bare GaN(10-10), W atom (in F5W; bonded to 5 F, and to N of the surface) of the adsorbed product of the step WF6 → WF5* + F*, coverage 1.01 per nm² | r²SCAN ΔSCF on r²SCAN+rVV10 geometries (remark: its lab check passed, but had no case like this; its calibration, in a metal, may not carry over; the product may have lower forms; less sure, as electrons probably drifted into a level that the hole pulls down; functionals disagree widely; less sure for a transition metal in a compound) | binding energy E_b of the tungsten 4f7/2 level with respect to the vacuum level of the surface without adsorbates (calibrated to one measured line): 41.21 eV
adsorbate-free W (110) facet, surface W atom (bonded to 10 W, and to Cl of the adsorbate; level with the adsorbate-free surface's top heavy atom; one of 6 alike) beside reacted PCl3 (split into P (on W) and 3 × Cl (on W)), surface coverage 0.88 nm⁻² | RPBE ΔSCF on r²SCAN+rVV10 geometries (remark: its lab check passed, but had no case like this; other products may be lower) | BE(W 4f7/2) relative to the Fermi edge with single-line experimental calibration: 31.27 eV | XPS chemical shift of W 4f7/2 from the substrate component: -0.12 eV
TiN(111) with a full NH adlayer extending the nitrogen sublattice, W atom (in F5W; bonded to 5 F, and to N of the surface) of the adsorbed product of the step N-H* + WF6 → N-WF5* + HF, surface coverage 1.08 nm⁻² | r²SCAN ΔSCF on r²SCAN+rVV10 geometries (remark: its lab check passed, but had no case like this; an idealized termination; its calibration, in a metal, may not carry over; the product may have lower forms; less sure for a transition metal in a compound) | BE(W 4f7/2) relative to the Fermi edge with single-line experimental calibration: 34.49 eV
bare β-Si₃N₄ (0001) surface, W atom (bonded to 4 N, and to 3 N of the surface) of intact adsorbed W(NtBu)2(NMe2)2, surface coverage 0.67 nm⁻² | PBEsol ΔSCF on r²SCAN+rVV10 geometries (remark: its lab check passed, but had no case like this; the surface is metastable, as it has a lower form; partly dissociated, with a bond stretched by over 18%; its calibration, in a metal, may not carry over; less sure, as electrons probably drifted into a level that the hole pulls down; less sure for a transition metal in a compound) | binding energy E_b of the tungsten 4f7/2 level with respect to the vacuum level of the surface without adsorbates (calibrated to one measured line): 39.71 eV
α-cristobalite SiO2(101) with 4.9 single silanols per nm², W atom (in C10H24N3O3W; bonded to 3 N, and to O of the surface) of the adsorbed product of the step O-W(NtBu)2(NMe2)* + O3 → O-W(NtBu)2(NMeCH2-OOOH)* (earlier: W(NtBu)2(NMe2)2 binds at O-H and loses NMe2 as HNMe2), coverage 0.61 per nm² | PBEsol ΔSCF on r²SCAN+rVV10 geometries (remark: its lab check passed, but had no case like this; its calibration, in a metal, may not carry over; the product may have lower forms; less sure for a transition metal in a compound) | binding energy E_b of the tungsten 4f7/2 level with respect to the vacuum level of the surface without adsorbates (calibrated to one measured line): 38.98 eV
adsorbate-free Cu (100) facet, W atom (in Cl4W; bonded to 4 Cl, and to 3 Cu of the surface) of the adsorbed product of the step WCl5 → WCl4* + Cl*, surface coverage 0.99 nm⁻² | PBEsol ΔSCF on r²SCAN+rVV10 geometries (remark: its lab check passed, but had no case like this; may be in another magnetic state; its calibration, in a metal, may not carry over; the product may have lower forms; less sure for a transition metal in a compound) | BE(W 4f7/2) relative to the Fermi edge with single-line experimental calibration: 31.67 eV
bare Ta(110), W atom (in F4W; bonded to 4 F, and to Ta of the surface) of reacted WF6 (split into F4W (on Ta) and 2 × F (on Ta)), coverage 0.81 per nm² | RPBE ΔSCF on r²SCAN+rVV10 geometries (remark: its lab check passed, but had no case like this; its calibration, in a metal, may not carry over; other products may be lower; less sure for a transition metal in a compound) | BE(W 4f7/2) relative to the Fermi edge with single-line experimental calibration: 32.33 eV